Computed values

With TASK on r2SCAN geometries, we obtain for the 4H polytype of SiC (P6₃mc) with zinc substituted for 2.78% of its carbon atoms (1.3×10²¹ dopants per cm³) (periodic neutral impurity centers of 3m symmetry, hexagonal site with a first shell of 4 Si, pristine r2SCAN lattice vectors, non-SOC calculation) (remark: not checked against measurements; another form is close in energy, and other methods may prefer it) a calculated majority-channel Zn p gap-level centroid, E − E_VBM of 1.65 eV, a calculated majority-spin Zn p gap-level bottom above the VBM of 1.15 eV, a calculated upper band edge of the in-gap Zn p level (majority spin) above the VB edge of 2.34 eV, an occupation of the in-gap majority-spin Zn p state of 71 % and a Zn site projection of the spin-majority Zn p-derived gap state of 30 %.